ordered In0.5Ga0.5As (R3m) / DFT-r2SCAN (remark: without LO-TO splitting) / maximum zone-center phonon frequency (no LO-TO splitting): 261 1/cm